DFT results

Q: What does DFT (LDA) give for C12H12N2Se2 [P-1]?
A: The directionally averaged hole effective mass (harmonic mean) is 1.942 m0.

Task: estimate the hybrid DFT (HSE06) result for Ba2GaNbO6 [P4/mmm] (-1.6% uniaxial strain along [100]) (remark: doubtful).
Answer: directionally averaged hole effective mass (harmonic mean) 1.424 m0

Q: What does DFT (PBEsol) give for BiPbSe2F [P4/nmm] (lattice fixed to that of BaBiSe2F)?
A: The directionally averaged hole effective mass (harmonic mean) is 0.462 m0 and the median optical excitation energy is 2.015 eV.

Task: estimate the DFT (PBEsol) result for ordered MgSi0.5Ge0.5O3 [P1] (uniaxial strain ε = +0.75% along [001]) (remark: doubtful: it relaxed to a cell whose proportions differ from the given one's by over 8%).
Answer: directionally averaged hole effective mass (harmonic mean) 1.468 m0, energy relative to the unstrained structure 0.194 meV per atom and uniaxial tensile stress (negative in compression) 0.575 GPa

Task: estimate the AM05 result for R-Nb2O5.
Answer: directionally averaged hole effective mass (harmonic mean) 1.970 m0

Task: estimate the mTASK result for SnZrTi2O8 [P422] (remark: doubtful).
Answer: directionally averaged hole effective mass (harmonic mean) 2.141 m0

Q: What does GLLB-SC give for Bi3Sr4Li4Sb [I4mm] (uniaxial strain ε = +0.75% along [100])?
A: The directionally averaged hole effective mass (harmonic mean) is 0.247 m0.

Task: estimate the DFT (r2SCAN) result for C6H2Cl2O4 [P21/c] (P = 1.5 GPa).
Answer: directionally averaged hole effective mass (harmonic mean) 2.512 m0

Q: What does DFT (r2SCAN) give for K2TeAt6 [I4/m] (remark: doubtful)?
A: The directionally averaged hole effective mass (harmonic mean) is 0.555 m0.

Task: estimate the DFT (LDA) result for C10H12N4O5Se [P1] (remark: doubtful).
Answer: directionally averaged hole effective mass (harmonic mean) 4.021 m0

Q: What does DFT (PBEsol) give for AcKCl4 [Fd-3m] (remark: doubtful)?
A: The directionally averaged hole effective mass (harmonic mean) is 4.301 m0.

Task: estimate the DFT (PBEsol) result for ordered Al1.5Ga0.5Se3 [Cm] (+3% biaxial (001) strain at constant perpendicular cell length).
Answer: directionally averaged hole effective mass (harmonic mean) 0.560 m0, energy relative to the unstrained structure 8.598 meV per atom and average in-plane stress (tensile positive) 1.756 GPa